Computed values

gaseous PbH, name: lead monohydride; ωB97M-V//ωB97X-D3(BJ); Pb 6p character of the orbital vacated on vertical ionization: 97 %; RMS radius of the orbital vacated by vertical ionization: 1.9 Å